DFT results

Cs2K3PuO6 in C2/m / r²SCAN / effective density of states in the valence band at room temperature: 7.3e+20 cm^-3 / energy offset ΔE to the next same-spin valence band: 0.01 eV / separation of the valence-band edges of the two spin channels: 0.04 eV